DFT results

- triclinic Na₆Li₂HfO₆ (P1): WC (remark: doubtful: it includes the strain energy of another functional's geometry) formation energy referenced to the R3̄ phases of Li₈HfO₆ and Na₈HfO₆ -0.681 meV per atom